We ran r²SCAN+U on rhombohedral InMn2O6Pa (R3, no. 146) and found that its mean atoms-in-molecules (AIM) charge on Mn is 1.51 e, its mean atoms-in-molecules (AIM) charge on In is 1.99 e, its mean atoms-in-molecules (AIM) charge on Pa is 2.93 e and its mean atoms-in-molecules (AIM) charge on O is -1.32 e.
When rhombohedral Te2Zr (R-3m, no. 166) is calculated with r²SCAN+rVV10, the mean atoms-in-molecules (AIM) charge on Zr is 1.77 e and the mean atoms-in-molecules (AIM) charge on Te is -0.89 e.
We ran r2SCAN on rhombohedral CTi2Zn (R-3m, no. 166) and found that its mean atoms-in-molecules (AIM) charge on Ti is 1.47 e, its mean atoms-in-molecules (AIM) charge on Zn is -0.88 e and its mean atoms-in-molecules (AIM) charge on C is -2.06 e.
We ran r2SCAN on orthorhombic BaNOY (Pca2_1, no. 29) and found that its mean atoms-in-molecules (AIM) charge on Ba is 1.44 e, its mean atoms-in-molecules (AIM) charge on Y is 1.98 e, its mean atoms-in-molecules (AIM) charge on O is -1.48 e and its mean atoms-in-molecules (AIM) charge on N is -1.94 e.
When orthorhombic GeMnO (Pmn2_1, no. 31) is calculated with r2SCAN, the mean atoms-in-molecules (AIM) charge on Mn is 1.19 e, the mean atoms-in-molecules (AIM) charge on Ge is 0.13 e and the mean atoms-in-molecules (AIM) charge on O is -1.32 e.
When cubic AlIrTiV (F-43m, no. 216) is calculated with r2SCAN, the mean atoms-in-molecules (AIM) charge on Ti is 1.36 e, the mean atoms-in-molecules (AIM) charge on V is 0.55 e, the mean atoms-in-molecules (AIM) charge on Ir is -3.52 e and the mean atoms-in-molecules (AIM) charge on Al is 1.61 e.
When monoclinic C5H10Ag2N4S2 (P2/c, no. 13) is calculated with r²SCAN+rVV10, the mean atoms-in-molecules (AIM) charge on Ag is 0.56 e, the mean atoms-in-molecules (AIM) charge on C is 0.35 e, the mean atoms-in-molecules (AIM) charge on N is -1.24 e, the mean atoms-in-molecules (AIM) charge on H is 0.18 e and the mean atoms-in-molecules (AIM) charge on S is 0.17 e.
When rhombohedral Ag12Al5Sr2 (R-3m, no. 166) is calculated with r2SCAN, the mean atoms-in-molecules (AIM) charge on Sr is 1.42 e, the mean atoms-in-molecules (AIM) charge on Ag is -0.57 e and the mean atoms-in-molecules (AIM) charge on Al is 0.79 e.
We ran r²SCAN+rVV10 on triclinic C18H16FN (P-1, no. 2) and found that its mean atoms-in-molecules (AIM) charge on C is 0.05 e, its mean atoms-in-molecules (AIM) charge on H is 0.06 e, its mean atoms-in-molecules (AIM) charge on N is -1.21 e and its mean atoms-in-molecules (AIM) charge on F is -0.70 e.
When WAs2O8 (C2/m) is calculated with r²SCAN+rVV10, the mean atoms-in-molecules (AIM) charge on W is 3.17 e, the mean atoms-in-molecules (AIM) charge on As is 2.91 e and the mean atoms-in-molecules (AIM) charge on O is -1.12 e.
When triclinic NbV6W2 (P-1, no. 2) is calculated with r2SCAN, the mean atoms-in-molecules (AIM) charge on Nb is -0.27 e, the mean atoms-in-molecules (AIM) charge on V is 0.34 e and the mean atoms-in-molecules (AIM) charge on W is -0.89 e.
When rhombohedral B6Co12Sr (R-3m, no. 166) is calculated with r2SCAN, the mean atoms-in-molecules (AIM) charge on Sr is 1.38 e, the mean atoms-in-molecules (AIM) charge on Co is 0.08 e and the mean atoms-in-molecules (AIM) charge on B is -0.39 e.
We ran r2SCAN on tetragonal F2O2Ru (P4_12_12, no. 92) and found that its mean atoms-in-molecules (AIM) charge on Ru is 2.43 e, its mean atoms-in-molecules (AIM) charge on O is -0.70 e and its mean atoms-in-molecules (AIM) charge on F is -0.52 e.
When CaHf2Ir3 (P4/mmm) is calculated with r2SCAN, the mean atoms-in-molecules (AIM) charge on Ca is 1.33 e, the mean atoms-in-molecules (AIM) charge on Hf is 1.82 e and the mean atoms-in-molecules (AIM) charge on Ir is -1.66 e.
We ran r²SCAN+rVV10 on monoclinic AgTe3Ti (P2_1/m, no. 11) and found that its mean atoms-in-molecules (AIM) charge on Ag is 0.14 e, its mean atoms-in-molecules (AIM) charge on Ti is 1.48 e and its mean atoms-in-molecules (AIM) charge on Te is -0.54 e.
When La3Zn3Al2 (Cmcm) is calculated with r2SCAN, the mean atoms-in-molecules (AIM) charge on La is 1.21 e, the mean atoms-in-molecules (AIM) charge on Zn is -1.08 e and the mean atoms-in-molecules (AIM) charge on Al is -0.19 e.
We ran r2SCAN on Ca3Rh2Zn4 (C2/m) and found that its mean atoms-in-molecules (AIM) charge on Ca is 1.36 e, its mean atoms-in-molecules (AIM) charge on Rh is -1.21 e and its mean atoms-in-molecules (AIM) charge on Zn is -0.41 e.
We ran r2SCAN on cubic Pd7Pt (Fm-3m, no. 225) and found that its mean atoms-in-molecules (AIM) charge on Pd is 0.03 e and its mean atoms-in-molecules (AIM) charge on Pt is -0.24 e.
We ran r2SCAN on orthorhombic LaPd3Si (Imma, no. 74) and found that its mean atoms-in-molecules (AIM) charge on La is 1.70 e, its mean atoms-in-molecules (AIM) charge on Pd is -0.72 e and its mean atoms-in-molecules (AIM) charge on Si is 0.45 e.
We ran r²SCAN+rVV10 on triclinic C8H8N8O7 (P-1, no. 2) and found that its mean atoms-in-molecules (AIM) charge on C is 0.51 e, its mean atoms-in-molecules (AIM) charge on H is 0.28 e, its mean atoms-in-molecules (AIM) charge on O is -0.61 e and its mean atoms-in-molecules (AIM) charge on N is -0.27 e.
When monoclinic Sb5SeY6 (C2/m, no. 12) is calculated with r²SCAN+rVV10, the mean atoms-in-molecules (AIM) charge on Y is 1.74 e, the mean atoms-in-molecules (AIM) charge on Sb is -1.79 e and the mean atoms-in-molecules (AIM) charge on Se is -1.51 e.
We ran r²SCAN+rVV10 on monoclinic CuHgInTe3 (Cm, no. 8) and found that its mean atoms-in-molecules (AIM) charge on Cu is 0.22 e, its mean atoms-in-molecules (AIM) charge on Hg is 0.15 e, its mean atoms-in-molecules (AIM) charge on In is 0.80 e and its mean atoms-in-molecules (AIM) charge on Te is -0.39 e.
When rhombohedral InS6Sc3 (R3, no. 146) is calculated with r2SCAN, the mean atoms-in-molecules (AIM) charge on Sc is 1.90 e, the mean atoms-in-molecules (AIM) charge on In is 1.47 e and the mean atoms-in-molecules (AIM) charge on S is -1.19 e.
When AgC4PN4F2 (Pbcm) is calculated with r2SCAN, the mean atoms-in-molecules (AIM) charge on Ag is 0.79 e, the mean atoms-in-molecules (AIM) charge on C is 0.59 e, the mean atoms-in-molecules (AIM) charge on P is 3.59 e, the mean atoms-in-molecules (AIM) charge on N is -1.28 e and the mean atoms-in-molecules (AIM) charge on F is -0.80 e.